Q: What does rev-vdW-DF2//r²SCAN+rVV10 give for the reaction Al(HCOO)2* + F* → Al vacancy + AlF(HCOO)2(g) at a top Al atom (originally bonded to 5 F) on non-crystalline AlF$_3$ (periodic surface cell, 1.39 nm² in area) (remark: not checked against measurements; a state may be metastable; one site of one small amorphous model)?
A: The desorption energy of the etching product is 3.60 eV.

Q: What does ωB97M-V//r²SCAN+rVV10 give for the reaction Ga(NH3)* + 3 F* → Ga vacancy + GaF3(NH3)(g) at a top Ga atom (originally bonded to 5 F) on GaF$_3$(01$\bar{1}$2) at its fivefold site (periodic surface cell, 2.01 nm² in area) (remark: not checked against measurements)?
A: The desorption energy of the etching product is 5.34 eV.